{"formula": "monoclinic Cu1 O6 Pb2 W1", "sg": "C2/m", "xc": "DFT-PBEsol", "average DOS within approximately ±0.2 eV of the Fermi level [states/eV per atom]": 0.195, "spin polarization around the Fermi energy [%]": -96.24, "highest spin moment of any atom [μB]": 0.617}
{"formula": "Ti3Sn", "sg": "Pmmn", "case": "+2% uniaxial strain along [001]", "xc": "DFT-PBEsol", "average DOS within approximately ±0.2 eV of the Fermi level [states/eV per atom]": 1.101, "strain-induced change in total energy [meV per atom]": 3.359, "σ_uniaxial (tensile > 0) [GPa]": 3.246}
{"formula": "cubic Te1 Ti7", "sg": "Fm-3m", "case": "P = 6 GPa", "xc": "BEEF-vdW", "average DOS within approximately ±0.2 eV of the Fermi level [states/eV per atom]": 1.324}
{"formula": "monoclinic Fe1 Ge2 Sc1 Zr1", "sg": "C2/m", "xc": "GAM", "average DOS within approximately ±0.2 eV of the Fermi level [states/eV per atom]": 0.775}
{"formula": "tetragonal ordered Mo3Sn0.5Si0.5", "sg": "P4/mmm", "xc": "rMS-RPBEl", "average DOS within approximately ±0.2 eV of the Fermi level [states/eV per atom]": 0.796}
{"formula": "tetragonal Mo8 Nb1", "sg": "I4/mmm", "case": "-0.5% biaxial strain parallel to (001)", "xc": "DFT-PBEsol", "average DOS within approximately ±0.2 eV of the Fermi level [states/eV per atom]": 0.563, "strain-induced change in total energy [meV per atom]": 1.283, "mean biaxial stress (tension positive) [GPa]": -2.700}
{"formula": "orthorhombic Au1 La4 Pt3", "sg": "Pmm2", "xc": "DFT (LDA)", "average DOS within approximately ±0.2 eV of the Fermi level [states/eV per atom]": 0.755}
{"formula": "tetragonal Ca1 La1 Se2", "sg": "P4/mmm", "case": "+0.75% biaxial strain parallel to (001)", "xc": "DFT (LDA)", "average DOS within approximately ±0.2 eV of the Fermi level [states/eV per atom]": 0.298, "mean Fermi speed [10⁵ m/s]": 8.191, "strain-induced change in total energy [meV per atom]": 1.699, "mean biaxial stress (tension positive) [GPa]": 1.362}